Relaxed structures from a DFT study of the gas-phase protolysis NbClF4 + HCl → NbCl2F3 + HF

They can include metastable forms and fragments. Learned potentials proposed many of the starting structures.

The reactants' complex (2 Cl, 4 F, 1 H and 1 Nb atoms, singlet), relaxed in ωB97X-D3(BJ):
8
pbc="F F F"
Nb 0.667 -0.045 0.063
Cl 2.866 0.375 0.211
F -0.106 1.638 -0.188
F 0.481 -0.291 -1.772
F 0.547 -1.887 0.251
F 0.165 0.102 1.848
Cl -2.165 -0.567 -0.13
H -2.456 0.676 -0.284
